Simulation summary

| formula | symmetry | case | functional | workfunction [eV] |
|---|---|---|---|---|
| ZrMoTe8 | P422 | (100) surface, 6.5 Å film | GGA-PBE | 4.59 |